{"formula": "VWC2", "sg": "R-3m", "xc": "DFT (r2SCAN)", "volume [Å³/atom]": 9.7}